* Y₈BP₆ (Fm-3m): a learned potential, Reuss's bound at 300 K, on a structure that the potential relaxed and DFT didn't Reuss bulk modulus at 300 K by a learned potential 78.7 GPa
* LaCo₁₃ (Fm-3c): a learned potential, Reuss's bound at 300 K, on a structure that the potential relaxed and DFT didn't Reuss bulk modulus at 300 K by a learned potential 150.4 GPa
* MgAl₆SiSb₈ (P-42m): a learned potential, Reuss's bound at 300 K, on a structure that the potential relaxed and DFT didn't Reuss bulk modulus at 300 K by a learned potential 55.7 GPa
* Ti₃Co₂Zn (Fd-3m): a learned potential, Reuss's bound at 300 K, on a structure that the potential relaxed and DFT didn't Reuss bulk modulus at 300 K by a learned potential 143.5 GPa
* Li13Cr3Mn2Si10HF10 (P4mm): a learned potential, Reuss's bound at 300 K, on a structure that the potential relaxed and DFT didn't Reuss bulk modulus at 300 K by a learned potential 84.5 GPa